{"compound": "[In(SO3)(H2O)5]⁺ cation in water", "system": "pentagonal bipyramidal, singlet, ligand bound by 2 O; ligand, in any protonation state: sulfite", "method": "ωB97M-V/SMD//B3LYP-D4 with no outer waters", "lowest Wiberg bond order from In to the ligand's O": 0.37, "highest Wiberg bond order from In to the ligand's O": 0.38, "lowest Wiberg bond order from In to water": 0.26, "highest Wiberg bond order from In to water": 0.30}